Na at the Σ5 (310)[001] symmetric tilt grain boundary in bcc Mo, one solute atom per 0.78 nm² by r2SCAN (remark: not checked against measurements) → solute segregation energy at the fracture surface, lowest-energy site of both surfaces, relative to a substitutional site in bulk Mo (negative means attraction to the surface) -4.18 eV
Pt at the Mo(110)/TiN(001) coincidence interface, 0.84 nm² of interface per solute atom, surface cell ratio 12:10, relative rotation 26.2°, residual TiN strain -1.9% / -4.1% by r2SCAN (remark: not checked against measurements; an idealized interface, with no sites tried inside the TiN; the fracture surfaces are metastable) → E_seg^FS, solute from a bulk substitutional site in Mo to the TiN fracture surface (negative = binding) 1.30 eV